## Ba2SmNbO6 [Fm-3m], (110) surface, ending in 2 O over Ba2SmNbO2
DFT (r2SCAN) results
surface energy per unit area: 1.3 J m-2

## tetragonal Co$_{3}$GaAl$_{2}$ (001) [P4/mmm, #123], terminated by half a layer of Ga over Co
DFT (r2SCAN) results
surface energy per unit area: 2.5 J m-2

## orthorhombic FeSb$_{2}$ (110) [Pnnm, #58], terminated by Sb over Sb and 2 Fe
DFT (r2SCAN) results
surface energy per unit area: 0.8 J m-2

## Hf7ZrO16 [I-4m2], (112) surface, ending in half a plane of O over half a plane of Hf, half a plane of O and 4 O
DFT (r2SCAN) results
surface energy per unit area: 1.6 J m-2

## orthorhombic Ca$_{2}$BN$_{2}$H (210) [Pnma, #62], terminated by N over H
DFT (r2SCAN) results
surface energy per unit area: 0.7 J m-2

## monoclinic Pb$_{2}$NbO$_{2}$(SeO$_{3}$)$_{2}$Cl (001) [P2$_{1}$, #4], terminated by Cl over Pb and O
DFT (r2SCAN) results
surface energy per unit area: 0.3 J m-2

## C14H12CdN8S2 [P-1], (010) surface, ending in H over H and C
r2SCAN+rVV10 results
surface energy per unit area: 0.1 J m-2

## tetragonal ZrTi$_{2}$Al$_{4}$ (100) [I4/mmm, #139], terminated by 2 Al over ZrTi$_{2}$
DFT (r2SCAN) results
surface energy per unit area: 2.0 J m-2

## triclinic RbCON$_{4}$H (001) [P$\bar{1}$, #2], terminated by 2 N over RbN
DFT (r2SCAN) results
surface energy per unit area: 0.1 J m-2

## hcp Al (0001), terminated by Al over Al
DFT (r2SCAN) results
surface energy per unit area: 0.8 J m-2
lab value: Al (Fm-3m): mean surface energy 1.1 J/m² (300 K, approximate)

## V6O13 [C2/m], (001) surface, ending in 2 O over O
DFT (r2SCAN) results
surface energy per unit area: 0.4 J m-2

## orthorhombic CaGa$_{2}$O$_{4}$ (110) [Pna2$_{1}$, #33], terminated by half a layer of O over 2 O and Ga
DFT (r2SCAN) results
surface energy per unit area: 0.9 J m-2

## orthorhombic UTeSe (100) [Pnma, #62], terminated by Te over Se
r2SCAN+rVV10 results
surface energy per unit area: 0.8 J m-2

## orthorhombic SrPb (001) [Cmcm, #63], terminated by SrPb over SrPb
DFT (r2SCAN) results
surface energy per unit area: 0.5 J m-2

## orthorhombic Mg$_{2}$Au (100) [Pnma, #62], terminated by Mg over Mg
DFT (r2SCAN) results
surface energy per unit area: 1.0 J m-2

## orthorhombic LiO$_{3}$ (130) [Imm2, #44], terminated by O over LiO
DFT (r2SCAN) results
surface energy per unit area: 0.3 J m-2

## tetragonal PrAuSb$_{2}$ (100) [P4/nmm, #129], terminated by PrAuSb$_{2}$ over PrAuSb$_{2}$
r2SCAN+rVV10 results
surface energy per unit area: 1.0 J m-2

## NdZn2 [Imma], (011) surface, ending in NdZn over Zn
DFT (r2SCAN) results
surface energy per unit area: 0.9 J m-2

## orthorhombic MnIr$_{6}$Al$_{5}$ (001) [Cmmm, #65], terminated by half a layer of Al over 3 Ir
DFT (r2SCAN) results
surface energy per unit area: 2.8 J m-2

## monoclinic C$_{9}$H$_{7}$AgBF$_{4}$N$_{7}$ (001) [P2$_{1}$/m, #11], terminated by 2 F over B
r2SCAN+rVV10 results
surface energy per unit area: 0.2 J m-2

## YZr2N3 [I4/mmm], (101) surface, ending in half a plane of N over Zr, N and Y
DFT (r2SCAN) results
surface energy per unit area: 2.4 J m-2

## orthorhombic YB$_{3}$O$_{6}$ (011) [Ibam, #72], terminated by O over O and B
DFT (r2SCAN) results
surface energy per unit area: 0.9 J m-2

## beta-Sn$_{2}$P$_{2}$O$_{7}$ (010) [P$\bar{1}$, #2], terminated by Sn over O
DFT (r2SCAN) results
surface energy per unit area: 0.4 J m-2

## hexagonal BaPtO$_{3}$ (11$\bar{2}$0) [P6$_{3}$mc, #186], terminated by O over BaPtO
DFT (r2SCAN) results
surface energy per unit area: 0.8 J m-2